formula  symmetry  case  method  remark  result
HfSnPtS6  P312  sheet, 1 layer  rVV10  -  cleavage energy 0.34 J m-2
Ba5Sr2Ca5  C2/m  K substituting for Sr, 1 in 6  EV93  -  density of states within about 0.4 eV of the Fermi energy 1.485 states/eV per atom
In$_3$PAs$_2$  No. 8  neutral interstitial In, relative to the pure elements, supercell of 36 atoms  PBEsol  doubtful  formation energy 1.69 eV
zinc-blende GaN  F-43m  Cr substituting for Ga, 12.5% Cr  PBEsol+U  -  M$_{tot}$ per cell 3 Bohr magnetons; max. atomic spin moment m$_s$ 2.560 Bohr magnetons
In2Si2O7  Fd-3m  Cd substituting for In, 1 in 8  MS1  -  M$_{tot}$ per cell 1 Bohr magnetons; max. atomic spin moment m$_s$ 0.106 Bohr magnetons
Zr3N4  R-3m  (11-20) surface, 5.1 Å film  HSE06  -  valence band maximum below the vacuum level 3.62 eV
Ti$_2$RhCuAl$_8$  No. 123  -  r2SCAN  -  lattice constant a 4.152 Å; unit-cell edge length c 12.40 Å
Ti$_2$NiAl$_3$  -  film with its surfaces parallel to the (10$\bar{1}$0) planes, ~9 Å thick, indexed on the ordered crystal's axes, outermost Al replaced by Si  PBEsol  -  average distance from each atom to its closest neighbor 2.544 Å; vertical distance between the top and bottom atoms 7.357 Å; d$_{NN}$ between a substituted site and the rest of the film 2.373 Å
MgYPd  -  film with its surfaces parallel to the (001) planes, ~13 Å thick, indexed on the ordered crystal's axes, outermost Y replaced by La  PBEsol  -  work function 2.76 eV
VAl$_4$O$_7$  No. 63  -  PBEsol+DMFT  -  max. long-lived d moment (PM state) 2.955 Bohr magnetons; highest instantaneous on-site magnetic moment of the d electrons 3.011 Bohr magnetons
Rb$_2$MgHF$_3$  -  film with its surfaces parallel to the (100) planes, film thickness ca. 10 Å, Miller indices {100} referred to the underlying tetragonal lattice  HSE06  -  CBM depth below vacuum 0.65 eV
Nb$_5$Mn  No. 123  neutral Nb monovacancy (next to 4 Mn and 10 Nb), 24 atoms per supercell  r2SCAN  -  average outward displacement of the defect's nearest neighbors -0.009 Å; greatest distance moved by any host atom 0.202 Å